Computed values

At the r2SCAN meta-GGA level, TbAgSe2 (space group I41md) shows a splitting between the lowest and next conduction bands at the conduction band minimum of 0.23 eV, a minimum VB1–VB2 splitting over states near the VBM of 0.00 eV, a minimum eigenvalue of the hole effective-mass tensor of 0.34 m_e, a hole effective mass in the heaviest direction of 4.30 m_e, a depth of the highest opposite-spin valence state below the valence band maximum of 0.00 eV and a splitting between the top two valence bands at the VBM of 0.00 eV. According to r²SCAN+rVV10, monoclinic Ba2Bi2O5 (space group P21/c) has a splitting between the lowest and next conduction bands at the conduction band minimum of 1.17 eV, a minimum VB1–VB2 splitting over states near the VBM of 0.10 eV, a minimum eigenvalue of the hole effective-mass tensor of 1.18 m_e, a hole effective mass in the heaviest direction of 2.28 m_e, a depth of the highest opposite-spin valence state below the valence band maximum of 0.00 eV and a splitting between the top two valence bands at the VBM of 0.23 eV. According to r²SCAN+rVV10, orthorhombic Ca2HfO4 (space group Pbam) has a splitting between the lowest and next conduction bands at the conduction band minimum of 0.52 eV, a minimum VB1–VB2 splitting over states near the VBM of 0.02 eV, a minimum eigenvalue of the hole effective-mass tensor of 1.95 m_e, a hole effective mass in the heaviest direction of 5.06 m_e, a depth of the highest opposite-spin valence state below the valence band maximum of 0.00 eV and a splitting between the top two valence bands at the VBM of 0.21 eV. At the r2SCAN meta-GGA level, orthorhombic Zr3WN6 (space group Cmc21) shows a splitting between the lowest and next conduction bands at the conduction band minimum of 0.84 eV, a minimum VB1–VB2 splitting over states near the VBM of 0.05 eV, a minimum eigenvalue of the hole effective-mass tensor of 0.88 m_e, a hole effective mass in the heaviest direction of 8.86 m_e, a depth of the highest opposite-spin valence state below the valence band maximum of 0.00 eV and a splitting between the top two valence bands at the VBM of 0.16 eV. At the r²SCAN+rVV10 level, trigonal Sc2MoO6 (space group P321) shows a splitting between the lowest and next conduction bands at the conduction band minimum of 0.50 eV, a minimum VB1–VB2 splitting over states near the VBM of 0.00 eV, a minimum eigenvalue of the hole effective-mass tensor of 3.16 m_e, a hole effective mass in the heaviest direction of 7.73 m_e, a depth of the highest opposite-spin valence state below the valence band maximum of 0.00 eV and a splitting between the top two valence bands at the VBM of 0.11 eV. At the r²SCAN+rVV10 level, wurtzite-stannite Cu2CdGeS4 (space group Pmn21) shows a splitting between the lowest and next conduction bands at the conduction band minimum of 0.71 eV, a minimum VB1–VB2 splitting over states near the VBM of 0.00 eV, a minimum eigenvalue of the hole effective-mass tensor of 0.53 m_e, a hole effective mass in the heaviest direction of 1.85 m_e, a depth of the highest opposite-spin valence state below the valence band maximum of 0.00 eV and a splitting between the top two valence bands at the VBM of 0.08 eV. According to r²SCAN+rVV10, orthorhombic BaZn2O3 (space group Immm) has a splitting between the lowest and next conduction bands at the conduction band minimum of 2.14 eV, a minimum VB1–VB2 splitting over states near the VBM of 0.27 eV, a minimum eigenvalue of the hole effective-mass tensor of 0.46 m_e, a hole effective mass in the heaviest direction of 6.65 m_e, a depth of the highest opposite-spin valence state below the valence band maximum of 0.00 eV and a splitting between the top two valence bands at the VBM of 0.49 eV. According to r²SCAN+rVV10, monoclinic cobalt diarsenide (space group P21/c) has a splitting between the lowest and next conduction bands at the conduction band minimum of 1.06 eV, a minimum VB1–VB2 splitting over states near the VBM of 0.45 eV, a minimum eigenvalue of the hole effective-mass tensor of 0.36 m_e, a hole effective mass in the heaviest direction of 1.04 m_e, a depth of the highest opposite-spin valence state below the valence band maximum of 0.00 eV and a splitting between the top two valence bands at the VBM of 0.92 eV. According to r²SCAN+rVV10, β-sodium metaaluminate has a splitting between the lowest and next conduction bands at the conduction band minimum of 3.71 eV, a minimum VB1–VB2 splitting over states near the VBM of 0.00 eV, a minimum eigenvalue of the hole effective-mass tensor of 3.75 m_e, a hole effective mass in the heaviest direction of 7.24 m_e, a depth of the highest opposite-spin valence state below the valence band maximum of 0.00 eV and a splitting between the top two valence bands at the VBM of 0.00 eV. At the r2SCAN meta-GGA level, InSiS3 (space group P-31m) shows a splitting between the lowest and next conduction bands at the conduction band minimum of 0.89 eV, a minimum VB1–VB2 splitting over states near the VBM of 0.26 eV, a minimum eigenvalue of the hole effective-mass tensor of 0.96 m_e, a hole effective mass in the heaviest direction of 2.71 m_e, a depth of the highest opposite-spin valence state below the valence band maximum of 0.00 eV and a splitting between the top two valence bands at the VBM of 0.44 eV. According to r²SCAN+rVV10, brownmillerite barium indate has a splitting between the lowest and next conduction bands at the conduction band minimum of 2.51 eV, a minimum VB1–VB2 splitting over states near the VBM of 0.54 eV, a minimum eigenvalue of the hole effective-mass tensor of 0.43 m_e, a depth of the highest opposite-spin valence state below the valence band maximum of 0.00 eV and a splitting between the top two valence bands at the VBM of 0.61 eV. According to r²SCAN+rVV10, tetragonal Mg4VO5 (space group I4/m) has a splitting between the lowest and next conduction bands at the conduction band minimum of 1.03 eV, a minimum VB1–VB2 splitting over states near the VBM of 0.00 eV, a minimum eigenvalue of the hole effective-mass tensor of 15.87 m_e, a depth of the highest opposite-spin valence state below the valence band maximum of 0.00 eV and a splitting between the top two valence bands at the VBM of 0.00 eV. According to r2SCAN meta-GGA, monoclinic barium selenite (space group P21/m) has a splitting between the lowest and next conduction bands at the conduction band minimum of 0.59 eV, a minimum VB1–VB2 splitting over states near the VBM of 0.00 eV, a minimum eigenvalue of the hole effective-mass tensor of 1.60 m_e, a hole effective mass in the heaviest direction of 5.37 m_e, a depth of the highest opposite-spin valence state below the valence band maximum of 0.00 eV and a splitting between the top two valence bands at the VBM of 0.36 eV. At the r2SCAN meta-GGA level, Ra2Sc2O5 (space group Pbam) shows a splitting between the lowest and next conduction bands at the conduction band minimum of 0.14 eV, a minimum VB1–VB2 splitting over states near the VBM of 0.00 eV, a minimum eigenvalue of the hole effective-mass tensor of 2.38 m_e, a hole effective mass in the heaviest direction of 17.15 m_e, a depth of the highest opposite-spin valence state below the valence band maximum of 0.00 eV and a splitting between the top two valence bands at the VBM of 0.00 eV. According to r²SCAN+rVV10, monoclinic Dy3SbO3 (space group C2/m) has a splitting between the lowest and next conduction bands at the conduction band minimum of 0.51 eV, a minimum VB1–VB2 splitting over states near the VBM of 0.06 eV, a minimum eigenvalue of the hole effective-mass tensor of 0.11 m_e, a hole effective mass in the heaviest direction of 6.54 m_e, a depth of the highest opposite-spin valence state below the valence band maximum of 0.00 eV and a splitting between the top two valence bands at the VBM of 0.24 eV. According to r2SCAN meta-GGA, cubic In4SnS4 (space group Pa-3) has a splitting between the lowest and next conduction bands at the conduction band minimum of 0.93 eV, a minimum VB1–VB2 splitting over states near the VBM of 0.00 eV, a minimum eigenvalue of the hole effective-mass tensor of 1.58 m_e, a hole effective mass in the heaviest direction of 1.58 m_e, a depth of the highest opposite-spin valence state below the valence band maximum of 0.00 eV and a splitting between the top two valence bands at the VBM of 0.00 eV.